Calculations on monoclinic SnAuSc₂ (No. 11) with DFT (r2SCAN) yield an elastic constant (C44) of 68.6 GPa, an elastic constant (C55) of 26.1 GPa, an elastic constant (C66) of 57.7 GPa, an elastic constant (C15) of 10.0 GPa, an elastic constant (C25) of -5.4 GPa and an elastic constant (C35) of 9.0 GPa.